Simulation summary

Formula  Case  Functional  Remark  Solution energy (taking up bixbyite Y2O3 and giving off monoclinic HfO2) [eV per Y]  Magnitude of the change on doping in the vacuum-level step [eV]
T-phase (P42/nmc) HfO2 (101) film with 6 layers of metal ions and vacuum on both sides  indexed on a 3.6 × 3.6 × 5.2 Å cell, bare, doped with 2 Y for Hf and 1 O vacancy per 45 Å² cell, dopants in the middle layers  r2SCAN on r2SCAN+rVV10 geometries  not checked against measurements; the doped film is only metastable  -0.202  0.42